compound & space group & system & theory & remark & result \\
\hline
LaZr2Ir2 & I4/mmm & neutral Ir interstitial, 25-atom cell & HSEsol & - & density of electronic states g(E) within roughly 0.4 eV on either side of the Fermi level 0.562 states/eV per atom \\
LaPtSiGe & Amm2, no. 38 & - & HSE & - & density of electronic states g(E) within roughly 0.4 eV on either side of the Fermi level 0.296 states/eV per atom; G$_{VRH}$ 61.56 GPa; VRH Young's modulus 157.5 GPa; frequency of the highest optical mode at Γ in the computed cell 346.4 cm⁻¹; LaPtGe$_{2}$–LaPtSi$_{2}$ mixing energy (Cmcm endmembers as reference) 9.339 meV/atom; VRH Poisson's ratio 0.279 \\
V$_{3}$Mn$_{4}$Ga & Pmmm, no. 47 & Pb$_\text{Ga}$, 1 in 4 & r²SCAN & doubtful & density of electronic states g(E) within roughly 0.4 eV on either side of the Fermi level 0.454 states/eV per atom; electron spin polarization in an energy window around E$_{F}$ 14.28 %; M$_{tot}$ per cell 20.42 Bohr magnetons; maximum spin magnetic moment on a single atom 3.290 Bohr magnetons \\
CoPdNi$_{10}$ & Imm2, no. 44 & V$_\text{Ni}^{×}$ (site 4 of 7), 36-atom cell & r2SCAN+rVV10 & - & density of electronic states g(E) within roughly 0.4 eV on either side of the Fermi level 1.266 states/eV per atom; electron spin polarization in an energy window around E$_{F}$ -76.44 %; M$_{tot}$ per cell 28.2 Bohr magnetons; maximum spin magnetic moment on a single atom 2.090 Bohr magnetons \\
Ca$_{5}$InSi$_{2}$ & Fmmm, no. 69 & V$_\text{Ca}^{×}$ (7-fold site), 32-atom cell & GGA-PBEsol & doubtful: the average over energy may be far from the value at the Fermi level itself, and can even change the other way & density of electronic states g(E) within roughly 0.4 eV on either side of the Fermi level 0.676 states/eV per atom \\
La$_{2}$Y$_{3}$Pt$_{2}$ & P$\bar{1}$, no. 2 & - & OFR2 & - & density of electronic states g(E) within roughly 0.4 eV on either side of the Fermi level 1.147 states/eV per atom \\
Sb$_{4}$As$_{2}$Te$_{3}$Se & Cm, no. 8 & - & rev-vdW-DF2 & - & density of electronic states g(E) within roughly 0.4 eV on either side of the Fermi level 0.271 states/eV per atom; Sb$_{2}$AsTe$_{2}$–Sb$_{2}$AsSe$_{2}$ mixing energy (C2/m endmembers as reference) 6.672 meV/atom \\
Ru$_{6}$IrAg & P4/mmm, no. 123 & - & r²SCAN & - & density of electronic states g(E) within roughly 0.4 eV on either side of the Fermi level 1.133 states/eV per atom \\
Ti3ZnC2 & P63/mmc & neutral Ti vacancy (6-fold site), 48-atom cell & HSE & - & density of electronic states g(E) within roughly 0.4 eV on either side of the Fermi level 0.383 states/eV per atom \\
TiNb$_{2}$C$_{2}$ & C2/c, no. 15 & Si$_\text{C}$, 1 in 12 & r2SCAN+SOC & - & density of electronic states g(E) within roughly 0.4 eV on either side of the Fermi level 0.518 states/eV per atom \\
NiAlS$_{2}$ & I$\bar{4}$2d, no. 122 & - & HSE & - & density of electronic states g(E) within roughly 0.4 eV on either side of the Fermi level 0.001 states/eV per atom; maximum spin magnetic moment on a single atom 0.946 Bohr magnetons \\
Ca$_{3}$Pt$_{2}$Rh$_{2}$Ge$_{4}$ & C2/m, no. 12 & In$_\text{Ge}$ (3-fold site), 1 in 12 & r²SCAN & - & density of electronic states g(E) within roughly 0.4 eV on either side of the Fermi level 0.387 states/eV per atom \\
Ta$_{2}$MoSi$_{2}$C$_{5}$ & P3m1, no. 156 & Nb$_\text{Ta}$ (site 1 of 2), 12.5% Nb & HSE & - & density of electronic states g(E) within roughly 0.4 eV on either side of the Fermi level 0.328 states/eV per atom \\
Ca$_{6}$As$_{3}$O$_{2}$ & Fmmm, no. 69 & - & r²SCAN & - & density of electronic states g(E) within roughly 0.4 eV on either side of the Fermi level 0.518 states/eV per atom \\
MgScNiCu & F-43m & Hf substituting for Sc, 1 in 8 & GGA-PBEsol & - & density of electronic states g(E) within roughly 0.4 eV on either side of the Fermi level 0.654 states/eV per atom \\
RbTlLiMnH$_{6}$ & P3m1, no. 156 & - & GGA-PBEsol & - & density of electronic states g(E) within roughly 0.4 eV on either side of the Fermi level 0.257 states/eV per atom; electron spin polarization in an energy window around E$_{F}$ -98.71 %; frequency of the highest optical mode at Γ in the computed cell 1631 cm⁻¹; maximum spin magnetic moment on a single atom 1.671 Bohr magnetons; Tl$_{2}$LiMnH$_{6}$–Rb$_{2}$LiMnH$_{6}$ mixing energy (P$\bar{3}$m1 endmembers as reference) 0.900 meV/atom \\
ScTi$_{3}$Co$_{2}$Ni$_{6}$ & Cm, no. 8 & - & r²SCAN & doubtful: a missing or small moment may come from starting with too little spin, or none & density of electronic states g(E) within roughly 0.4 eV on either side of the Fermi level 1.042 states/eV per atom \\
YNi$_{2}$In & P6$_{3}$/mmc, no. 194 & V$_\text{Ni}^{×}$, 32-atom cell & HSE & - & density of electronic states g(E) within roughly 0.4 eV on either side of the Fermi level 0.490 states/eV per atom \\
Sr2AgCu3Sb4 & P-4m2 & neutral Sb vacancy (site 1 of 3), 30-atom cell & GGA-PBEsol & - & density of electronic states g(E) within roughly 0.4 eV on either side of the Fermi level 0.303 states/eV per atom \\
Sn$_{3}$Ge$_{4}$ & P$\bar{1}$, no. 2 & Sn$_\text{i}^{×}$, 28-atom cell & GGA-PBEsol & - & density of electronic states g(E) within roughly 0.4 eV on either side of the Fermi level 0.159 states/eV per atom \\
NbCo7 & Fm-3m & neutral Co-on-Nb antisite, 32-atom cell & r²SCAN & - & density of electronic states g(E) within roughly 0.4 eV on either side of the Fermi level 0.800 states/eV per atom; electron spin polarization in an energy window around E$_{F}$ -55.79 %; M$_{tot}$ per cell 44.8 Bohr magnetons; maximum spin magnetic moment on a single atom 2.070 Bohr magnetons \\
Mg$_{4}$AuCu & I422, no. 97 & - & v2-sregTM & - & density of electronic states g(E) within roughly 0.4 eV on either side of the Fermi level 0.359 states/eV per atom \\
CaPtPdGa$_{2}$ & I$\bar{4}$m2, no. 119 & V$_\text{Ca}^{×}$, 25-atom cell & GGA-PBEsol & - & density of electronic states g(E) within roughly 0.4 eV on either side of the Fermi level 0.444 states/eV per atom \\
Rh$_{2}$ZnSn$_{4}$ & R$\bar{3}$m, no. 166 & - & HSEsol & - & density of electronic states g(E) within roughly 0.4 eV on either side of the Fermi level 0.325 states/eV per atom \\